Simulation summary

With rev-vdW-DF2, we obtain for NH2 on the Al/Ru-terminated (110) surface of RuAl a shortest bond from adsorbate N to surface Ru of 2.10 Å and a N-H bond length within the adsorbate of 1.02 Å.

With rev-vdW-DF2, we obtain for NH3 on Ru(0001) with 6.9 preadsorbed Cl atoms per nm² (1.02 nm² cell) a shortest bond from adsorbate N to surface Ru of 2.15 Å and a N-H bond length within the adsorbate of 1.03 Å.